Calculated properties

crystal & space group & case & method & remark & result \\
\hline
rhodium cluster (n = 5) on a bare AlN(10$\bar{1}$0) substrate & - & lowest-energy structure found, unreacted with the surface & r²SCAN+rVV10 & this method missed its lab check; a larger cell may hold a lower, longer shape & binding energy per atom relative to isolated adatoms (positive = bound) 0.92 eV; single-atom removal energy, referenced to an isolated adatom on the surface 1.74 eV; formation energy per metal atom (reference: bulk metal) 1.51 eV; average binding energy per atom of the supported cluster, free-atom reference (positive = bound) 4.28 eV; splitting energy into 3-atom + 2-atom adsorbed clusters 1.65 eV \\
diamond cubic silicon & Fd$\bar{3}$m, #227 & Os$_{i}$ defect, charge +1, spin 1/2, about D2d symmetry, nucleus: Si with 4 Si at 2.33 to 2.36 Å, 4.79 Å from the atom with the most spin, mean of 4 alike & r²SCAN on HSE06 geometries & sensitive to the k-mesh & spin-up minus spin-down electron count in the atom's Voronoi cell 0.001 electrons \\
Si$_{2}$Cl$_{6}$* dissociation to 2 SiCl$_{3}$* on the Si termination of CoSi$_{2}$(111) & - & - & harmonic transition-state theory on rev-vdW-DF2 & this method missed its lab check on barriers; only an estimate, as no saddle converged & log10 of the forward rate constant in s⁻¹ at 200 °C -3.5; log10 of the forward rate constant in s⁻¹ at 300 °C -0.6; log10 of the forward rate constant in s⁻¹ at 400 °C 1.4; common logarithm of the rate constant of the back reaction in s⁻¹ per site, at 300 °C and unit coverages -15.6; log10 of the reactive sticking coefficient at 300 °C -13.8 \\
AlH(iPr-amd) adsorbed on Co(0001) & - & iPr-amd: N,N'-diisopropylacetamidinate & optB88-vdW//rev-vdW-DF2 & the same calculation in rev-vdW-DF2 missed its lab check; some starts fell apart, so it may be short-lived & formation energy w.r.t. Al(s) + CH$_{4}$(g) + NH$_{3}$(g) + H$_{2}$(g) 4.46 eV \\